Computed values

Within DFT (r2SCAN), CaLuO4B in No. 62 is found to have a rms displacement at 298 K (Ca, a) of 0.073 Å, a rms displacement at 298 K (Ca, b) of 0.079 Å, a rms displacement at 298 K (Ca, c) of 0.085 Å, a rms displacement at 298 K (Lu, a) of 0.066 Å, a rms displacement at 298 K (Lu, b) of 0.065 Å and a rms displacement at 298 K (Lu, c) of 0.074 Å.